First-principles data

| crystal | system | method | remark | result |
|---|---|---|---|---|
| H-terminated Ge(100)-(2×1) (one H per dimer atom) | etch step (*Ge)2(*GeH)GeF + HF(g) → (*Ge)(*GeH)GeF2 + *GeH (HF breaking the Ge-Ge back bond), computational cell spanning 1.28 nm² in the surface plane | r2SCAN+rVV10 | - | zero-point energy term ΔZPE in the reaction barrier from the adsorbed state -0.14 eV; ZPE correction to ETS (referenced to the separated reactants) -0.06 eV; zero-point energy term in the adsorption energy of the pre-reaction complex 0.08 eV; zero-point vibrational energy (ZPVE) contribution to the reaction energy from isolated reactants to product 0.00 eV |
| rebonded SB-stepped Si(001)-2×1 surface (otherwise bare) | reaction CH3* + H* → CH4(g) (recombinative desorption) at two neighbouring rebonded atoms at a step's foot (Si-CH3 and Si-H), cell cross-section 4.73 nm² parallel to the surface | r2SCAN+rVV10 | a structure isn't fully relaxed; its electronic state is in doubt; the steps were kept buckled, though a level form with spins is lower in some methods | ZPE contribution to the activation energy -0.12 eV |
| hydrogen-covered 4H-SiC(11-20) | reaction SiCl2(g) + H* → SiHCl2* (insertion in a surface bond) at a surface Si atom, cell cross-section 1.07 nm² parallel to the surface | r2SCAN+rVV10 | - | ZPE shift of the forward reaction barrier, from the adsorbed state 0.00 eV; zero-point correction to ETS, with the separated reactants as the zero of energy 0.00 eV; ZPE shift of the initial-state adsorption energy (before reaction) 0.00 eV; zero-point correction to ΔE_rxn, from the separated reactants to the product 0.05 eV |
| α-cristobalite SiO2(101) terminated by 4.9 non-geminal single silanol groups per nm² | reaction O-Si(OEt)3* → O-Si(OH)(OEt)2* + CH2=CH2 (alkene elimination; following O-H* + Si(OEt)4 → O-Si(OEt)3* + EtOH; the grafted Si is bonded to one O of the surface), cell cross-section 1.63 nm² parallel to the surface | r2SCAN+rVV10 | - | ZPE contribution to the activation energy -0.20 eV; change in the reaction energy on including ZPE, with the products fully separated -0.15 eV |
| 2×1-reconstructed Si0.5Ge0.5(100) surface, one F per dimer atom | etch step (*Ge)SiF3 + *Ge-F → *Ge + *Ge + SiF4(g) (SiF4 leaving, with a neighbour's F; once the site has reacted with 2 F2), site with one Si atom initially bonded to three F (1.56, 1.59, 1.59 Å) and one Ge (2.36 Å), 1.22 nm² surface cell | r2SCAN+rVV10 | one random arrangement of the alloy | zero-point-energy contribution to the activation barrier -0.01 eV; ZPE correction to the reaction energy with products fully separated -0.02 eV |
| β-Si3N4(0001) with 6.0 NH2 and 6.0 NH per nm² | reaction N-H* + Hf(MeCp)2Me(OMe) → N-Hf(MeCp)2(OMe)* + CH4 (first ligand exchange), 1.50 nm² cell | r2SCAN+rVV10 | - | ZPE shift of the forward reaction barrier, from the adsorbed state -0.11 eV; zero-point correction to ETS, with the separated reactants as the zero of energy -0.09 eV; ZPE shift of the initial-state adsorption energy (before reaction) 0.02 eV; zero-point energy correction to the reaction energy from the separated reactants to the separated products -0.05 eV |